DFT results

ωB97X-D3(BJ) gives the gas-phase formation of MoH3(O)Cl and AlH2Cl from MoH2(O)Cl2 and AlH3 via ligand exchange a Mo-Cl distance (reacting bond in the first reactant) of 2.27 Å, a Mo-Cl Mayer bond order (reacting bond in the first reactant) of 1.02, a Hirshfeld charge on the Mo in the first reactant of 0.71 e, a Al-H distance (reacting bond in the second reactant) of 1.59 Å, a Al-H Mayer bond order (reacting bond in the second reactant) of 0.95 and a Hirshfeld charge on the Al in the second reactant of 0.49 e.
ωB97X-D3(BJ) gives the protonolysis reaction MoOCl3F(g) + HF(g) → MoOCl2F2(g) + HCl(g) a Mo-Cl distance (reacting bond in the first reactant) of 2.26 Å, a Mo-Cl Mayer bond order (reacting bond in the first reactant) of 1.12, a Hirshfeld charge on the Mo in the first reactant of 0.89 e, a H-F distance (reacting bond in the second reactant) of 0.93 Å and a H-F Mayer bond order (reacting bond in the second reactant) of 0.97.
ωB97X-D3(BJ) gives the reactant complex (RC) for the ligand-exchange reaction MoOCl3 + Al(C2H5)3 → MoO(C2H5)Cl2 + Al(C2H5)2Cl in the gas phase (doublet state) a Mo-Cl distance (bond that the reaction breaks) of 2.24 Å, a Mo-Cl Mayer bond order (bond that the reaction breaks) of 1.12, a Al-C distance (bond that the reaction breaks) of 1.98 Å, a Al-C Mayer bond order (bond that the reaction breaks) of 0.95, a Mo-C distance (bond that the reaction forms) of 3.55 Å and a Mo-C Mayer bond order (bond that the reaction forms) of 0.00.
ωB97X-D3(BJ) predicts that the reactant complex of the gas-phase ligand exchange Mo((CH3)3CN)2Cl2 + AlH3 → MoH((CH3)3CN)2Cl + AlH2Cl (S = 0) has a Mo-Cl distance (bond that the reaction breaks) of 2.29 Å, a Mo-Cl Mayer bond order (bond that the reaction breaks) of 1.03, a Al-H distance (bond that the reaction breaks) of 1.67 Å, a Al-H Mayer bond order (bond that the reaction breaks) of 0.56, a Mo-H distance (bond that the reaction forms) of 2.04 Å and a Mo-H Mayer bond order (bond that the reaction forms) of 0.34.
ωB97X-D3(BJ) gives the MoO(CH3O)Cl3 + CH3OH → MoO(CH3O)2Cl2 + HCl protolysis transition state in the gas phase (on the S = 0 spin surface) a Mo-Cl distance (breaking bond) of 2.87 Å, a Mo-Cl Mayer bond order (breaking bond) of 0.42, a H-O distance (breaking bond) of 1.28 Å, a H-O Mayer bond order (breaking bond) of 0.32, a Mo-O distance (forming bond) of 1.99 Å and a Mo-O Mayer bond order (forming bond) of 0.69.